Calculated properties

crystal	symmetry	case	functional	remark	result
RaBr4	P-1, no. 2	-	PBEsol	-	E_f -1.49 eV atom⁻¹
Lu2PbCl2	R-3m	-	LDA	-	density of states within about 0.2 eV of the Fermi energy 0.205 states/eV per atom
KNaPdSe2	Cmc21, no. 36	(110) slab, slab thickness = 3.6 Å	HISS	-	calculated lowest direct bandgap 1.983 eV
SrSnF6	Fm-3m, no. 225	-	PBEsol	-	Voigt-Reuss-Hill Poisson ratio ν_VRH 0.333
ScSbS3	P21/m, no. 11	-	LDA	doubtful: it includes the strain energy of another functional's geometry	E_f -1.18 eV atom⁻¹
SnAu2InBi	P3m1	-	r2SCAN	-	lattice parameter a 4.616 angstrom; c 15.29 angstrom; theoretical density 9.850 g/cm^3; average nearest-neighbour interatomic distance 2.767 angstrom; Au–neighbour distance averaged over the 5 closest atoms 2.768 angstrom
Ta14MoW	Cmmm	-	SevenNet-l3i5 (machine-learned potential)	-	volume 18.1 Å³/atom
Ti3WRu4	R-3m, no. 166	point defect V_Ru^× (next to 7 Ti and 1 W), simulation box of 32 atoms	r2SCAN	-	density of states within about 0.4 eV of the Fermi energy 0.764 states/eV per atom
ordered PtS1.5Se0.5	-	point defect V_S^× (site 1 of 3) in a sheet, simulation box of 36 atoms	HSE06	-	calculated largest energy gap near the Fermi level 1.095 eV; calculated HOMO-LUMO gap 1.095 eV
CsTl2NbTe4	I-42m, no. 121	(001) slab, slab thickness = 9.0 Å	HLE16	-	calculated bandgap energy 1.74 eV
Nb3VO10	Pm, no. 6	-	r²SCAN+rVV10	-	directional harmonic mean hole mass ⟨1/mh*⟩⁻¹ 2.087 m0
Ca2Rh4NiB4	Fmmm, no. 69	point defect Hf_Ca, on 1 of 8 sublattice sites	TM	doubtful: it includes the strain energy of another functional's geometry	substitution energy E_sub 0.26 eV